DFT results

formula & space group & theory & remark & alloy formation enthalpy from the I4/mmm parent compounds Mn4Pd3Ni and Fe4Pd3Ni [meV per atom] \\
\hline
MnFe7Pd6Ni2 & C2 & HSE06 hybrid DFT & doubtful: it includes the strain energy of another functional's geometry & 14.16 \\
Mn2Fe2Pd3Ni & F222 & DFT (PBEsol) & doubtful: the cell and its end members may not have kept one structure & 42.24 \\